When a neutral H interstitial in Pt2S2SeTe (P3m1) (36-atom cell) is calculated with r2SCAN+D3(BJ), the maximum host-atom displacement is 0.478 Å.